PBEsol run on Li2SbNbO6 (space group Amm2), (010)-oriented surface, t_film = 10.0 Å finished: computed min. direct gap = 1.375 eV